Task: estimate the optB88-vdW result for YRuAl11 (C2/m).
Answer: electronic DOS in a window of about ±0.4 eV centered on the Fermi energy 0.410 states/eV per atom

Q: What does HSE06 hybrid DFT give for Li₂Ga₂₂Ge₃ (P1) (middle pair) (remark: doubtful)?
A: The electronic DOS in a window of about ±0.4 eV centered on the Fermi energy is 0.276 states/eV per atom.

Q: What does r2SCAN meta-GGA give for the neutral Mo vacancy in TaNb₂W₄Mo (Pmmm) (32-atom cell)?
A: The electronic DOS in a window of about ±0.4 eV centered on the Fermi energy is 0.600 states/eV per atom.

Task: estimate the DFT-LDA result for Ba₄As (Pm-3m).
Answer: electronic DOS in a window of about ±0.4 eV centered on the Fermi energy 1.351 states/eV per atom

Q: What does r2SCAN+SOC give for neutral In on the Ag site in Sc₄Ag₂InAl (R-3m) (32-atom cell)?
A: The electronic DOS in a window of about ±0.4 eV centered on the Fermi energy is 0.716 states/eV per atom.

Task: estimate the DFT (PBEsol) result for neutral Sn on the Bi site in La₆SnBi (P4/mmm) (32-atom cell).
Answer: electronic DOS in a window of about ±0.4 eV centered on the Fermi energy 1.192 states/eV per atom

Task: estimate the HSE06 hybrid DFT result for Al-site Ga in ordered W₁.₅Mo₁.₅Al (R32) (1 in 8).
Answer: electronic DOS in a window of about ±0.4 eV centered on the Fermi energy 0.326 states/eV per atom

Task: estimate the r2SCAN meta-GGA result for Ga-site Si (next to 4 N) in Ga₃AlN₃As (Cm) (5.56% Si).
Answer: electronic DOS in a window of about ±0.4 eV centered on the Fermi energy 0.050 states/eV per atom

Task: estimate the HSE06 hybrid DFT result for Hf₂V₃Fe (R-3m).
Answer: electronic DOS in a window of about ±0.4 eV centered on the Fermi energy 0.729 states/eV per atom

Q: What does r2SCAN+SOC give for N-site P in Ta₅MoN₆ (P-6) (16.7% P)?
A: The electronic DOS in a window of about ±0.4 eV centered on the Fermi energy is 0.293 states/eV per atom.

Task: estimate the N12 result for Co-site Pd in CoNiCu₂ (P3m1) (11.1% Pd).
Answer: electronic DOS in a window of about ±0.4 eV centered on the Fermi energy 0.892 states/eV per atom, electron spin polarization in an energy window around EF -54.87 %, net spin magnetization integrated over the cell 16.7 μ_B and largest single-site spin moment (m_max) 1.556 μ_B

Q: What does r2SCAN meta-GGA give for vanadium-site Sn in TiVMo₂N₄ (P3m1) (1 in 4) (remark: doubtful: the cells may differ in a second way, such as a distortion that only some of them made, so their differences needn't come from the stated change)?
A: The electronic DOS in a window of about ±0.4 eV centered on the Fermi energy is 0.415 states/eV per atom.